{"compound": "H4NiNBr3", "space_group": "P63", "method": "PBEsol", "formation energy from the elements [eV atom⁻¹]": -0.6}